[PBEsol] [110]-axis ATGB with a 34.3° tilt angle and (-6 6 5)/(1 -1 -3) boundary planes in CsCl-structure RuAl (remark: not checked against measurements): grain boundary energy = 1.8 J/m²
[RPBE] 34.3° [110] asymmetric tilt grain boundary (-6 6 5)/(1 -1 -3) in fcc Cu (remark: not checked against measurements; may depend on the cell's size): grain boundary energy = 0.64 J/m²
[PBEsol] CsCl-type NiAl Σ3 (55-1)/(117)[1-10] asymmetric tilt grain boundary (remark: not checked against measurements; a lower structure may exist): grain boundary energy = 0.682 J/m²
[r2SCAN] the (42-61) twin boundary in WC-type MoP (remark: not checked against measurements): grain boundary energy = 1.819 J/m², excess volume per area = 0.30 Å
[r2SCAN] the asymmetric 43.2° grain boundary (5 -8 4)/(-10 -2 1) (Σ35) in CsCl-type IrAl (remark: not checked against measurements): grain boundary energy = 1.61 J/m²
[r2SCAN] Σ5 (430)/(100)[001] asymmetric tilt grain boundary in bcc Nb (remark: this method missed its lab check; may depend on the cell's size): grain boundary energy = 1.269 J/m², excess volume per area = 0.20 Å
[RPBE] fcc iridium bicrystal with a Σ3 [1-10] asymmetric tilt boundary joining (22-1) and (001) planes (remark: the same calculation in r2SCAN missed its lab check): grain boundary energy = 1.275 J/m²
[PBEsol] the (10-13)[1-210] symmetric tilt grain boundary in hcp Zr (remark: the same calculation in r2SCAN missed its lab check): grain boundary energy = 0.251 J/m²
[RPBE] 45° asymmetrical (-3 0 -1)//(5 -3 4) boundary in C11b-structured MoSi2 (remark: not checked against measurements): grain boundary energy = 1.84 J/m²
[r2SCAN] Σ59 (553)[1-10] symmetric tilt grain boundary in CsCl-type RhAl (remark: not checked against measurements): grain boundary energy = 1.611 J/m², excess volume per area = 0.46 Å
[PBEsol] the Σ9 (771)/(-5-57)[1-10] asymmetric tilt grain boundary in fcc Au (remark: the same calculation in r2SCAN missed its lab check; a lower structure may exist; may depend on the cell's size): grain boundary energy = 0.461 J/m²
[r2SCAN] Σ73 (11 -3 4)[11-2] symmetric tilt grain boundary in bcc Mo (remark: this method missed its lab check): grain boundary energy = 2.168 J/m², excess volume per area = 0.26 Å
[RPBE] Σ11 (110) twist grain boundary in fcc Al (remark: the same calculation in r2SCAN missed its lab check): grain boundary energy = 0.514 J/m²
[PBEsol] Σ19 (32-50) twin boundary in WC-type WC (remark: not checked against measurements): grain boundary energy = 3.670 J/m²
[PBEsol] (10-15)[1-210] symmetric tilt grain boundary in hcp Os (remark: the same calculation in r2SCAN missed its lab check): grain boundary energy = 2.365 J/m²
[PBEsol] Σ11 (332) symmetrical tilt grain boundary with a [1-10] tilt axis in body-centered cubic iron (remark: the same calculation in r2SCAN missed its lab check; the boundary has opposed moments): grain boundary energy = 1.560 J/m²